At the DFT-r2SCAN level, Ru5RhAl6 (P4/mmm) shows a density of 8.044 g/cm³, a mean distance to the nearest neighbour of 2.576 Å, a lattice constant a of 2.981 Å, a lattice constant c of 17.89 Å and a mean distance from the Rh site to its 14 nearest neighbours of 2.765 Å.